Computed values

At the hybrid DFT (HSE06) level, a Ge atom (bonded to 3 O at 1.80 to 1.85 Å; 3.1 Å from the defect's centre; 5.0 Å into the amorphous GeO2 from the other interface) at interstitial H (charge 0; spin moment 1 μB; 3.7 Å into the amorphous GeO2 from the interface) in a stack of GeO2/Ge(001) (remark: one small model of the interface; the H stays a proton, with its electrons on the stack's own atoms) shows a ground-state intrinsic atomic orbital (IAO) charge on the germanium atom of 1.26 e.